[vdW-DF3-opt2] TiMoAl2(100) surface (Imm2, #44), 12.2 Å slab: calculated E_g = 0.00 eV
[HSE06] Sc2Zn2O5(10-10) surface (P-3m1, #164), 8.3 Å slab: calculated E_g = 3.32 eV